First-principles data

compound	symmetry	theory	enthalpy of formation [eV atom⁻¹]
HgSi2S5	I-4	PBE	-0.5